DFT results

Ru(0001) with 0.25 ML of O in hcp hollows, (2×2), band of the skeletal bend at N bonded to two C, Hf and Ru (one mode per cell) at the reacting site after the step Hf(NMe2)4 → Hf(NMe2)3* + NMe2*, cell covering 1.0 square nanometres; rev-vdW-DF2 (remark: such values missed their lab check in r2SCAN+rVV10; the product may have lower forms); ν̃_harm: 430 cm⁻¹
rutile TiO2 (space group No. 136), H interstitial paired with an Al substitutional on Ti, charge +1, spin 1/2, about C1 symmetry, nucleus: O with 3 Ti at 1.90 to 2.12 Å, 2.73 Å from the atom with the most spin; HSE06; ¹⁷O A_iso: -5.89 MHz; electron–nuclear dipolar coupling constant T for ¹⁷O (A∥ = A_iso + 2T): -5.16 MHz; atomic spin population (Voronoi partitioning): 0.029 electrons; site-projected net spin of s character (PAW sphere): 0.001 electrons; PAW-sphere p spin population of the atom: 0.026 electrons
a-InGaZnO4 (cooling rate 3 K/ps), O atom (bonded to 2 In and 1 Zn; 3.49 Å from the defect) at an O vacancy with one H 3.4 Å away (charge -1; as H on metal; the missing O was bonded to 2 Ga and 2 Zn; the metals nearest to the vacant site are Zn at 1.3 Å, Zn at 1.6 Å, Ga at 2.3 Å, In at 2.8 Å and Ga at 3.2 Å); LAK on r2SCAN geometries (remark: such values missed their lab check; a learned potential made the glass; it may ionize in a larger cell; metals trap two of the electrons, and in HSE06 such forms are almost never as stable as charge +1); ¹⁷O NMR quadrupolar coupling parameter C_Q: 5.87 MHz
amorphous HfO2 with 6.7 OH groups/nm², I atom (bonded to Si, and to Hf of the surface; accepting an H bond from O) of intact adsorbed SiI4, surface coverage 0.84 nm⁻²; HSE06 ΔSCF on r2SCAN+rVV10 geometries (remark: its lab check passed, but had no case like this; one small patch, and a learned potential made the glass; at best metastable, as a reacted form is lower); I 3d5/2 binding energy (referenced to the vacuum level of the adsorbate-free surface, calibrated to one measured line): 623.36 eV
wurtzite-phase Ga0.67Sc0.33N (0001) layer between two grounded N-terminated HfN (111) contacts, 8 cation planes in the film, cation-ordered with zigzag chains of the minority species, lattice mismatch taken up by straining the rock-salt HfN, sharp-interface monodomain model; PBEsol on r2SCAN+rVV10 geometries (remark: the same calculation in HSE06 missed its lab check; an electrode reconstructed); electron Schottky barrier height with polarization pointing away from the interface: 2.52 eV; electron barrier height for polarization directed toward the interface: 1.10 eV; hole Schottky barrier height with polarization pointing away from the interface: 0.45 eV; hole barrier height for polarization directed toward the interface: 1.86 eV
a 2-atom Fe cluster on bare AlN(10-10), lowest flat-lying form; r2SCAN+rVV10; d_min(Fe-Fe) in the cluster: 2.18 Å; minimum distance to surface N atoms: 1.95 Å; cluster charge by Bader (QTAIM) partitioning: 0.03 e; cluster net spin magnetic moment from Hirshfeld analysis: 6.2 μ_B; cluster/support interaction energy with the isolated cluster kept at its adsorbed geometry (positive for attraction): 4.43 eV
the aqueous cleavage of the Si-O bond of Si(OH)3-OH by water (helped by F⁻), 3 further explicit waters, etchant at 1 mol/L, associative path; r2SCAN-D4/SMD//B3LYP-D4 (remark: this method missed its lab check); G_rel of the product complex (25 °C, reference: infinitely separated reactants): -2.5 kJ mol⁻¹
otherwise clean Si(001)-2×1 with an in-plane strain of −1.5%, reaction SiH3* → SiH2* + H* (decomposition of an adsorbed fragment; the group's H moves to a surface Si atom that is three or more bonds from its site, and its Si atom bonds to a surface Si atom that is two bonds from its site) at the two atoms of one dimer (Si-SiH3 and Si-H), cell cross-section 2.29 nm² parallel to the surface; HSE06-D3(BJ)//r2SCAN+rVV10 (remark: r2SCAN+rVV10 missed its lab check on barriers; a bare dimer is flat rather than buckled in some state; a spin crossing wasn't calculated; its electronic state is in doubt); ΔE‡: 1.12 eV; reverse barrier: 1.69 eV